O vacancy with added F near the interface of SiO2 on the polar faces of 4H-SiC (model 3), 0.8 Å into the amorphous SiO2 from interface 1, the Si face (0001) of 4H-SiC against SiO2 by HSE06 (remark: one site in one model; shallow levels aren't counted; the passivant doesn't stay bonded at the defect; its depth differs with its charge) → most stable defect charge state at the valence-band edge of 4H-SiC 1 e, equilibrium charge state at EF = EC in 4H-SiC -1 e
near-interface O vacancy in Al2O3/4H-SiC(0001), 0.8 Å into the amorphous Al2O3 from interface 1, the Si face (0001) of 4H-SiC against Al2O3 by TASK (remark: one site in one model; shallow levels aren't counted; includes a wider rearrangement of the stack; a lower structure may be missing) → most stable defect charge state at the valence-band edge of 4H-SiC 2 e, equilibrium charge state at EF = EC in 4H-SiC 0.00 e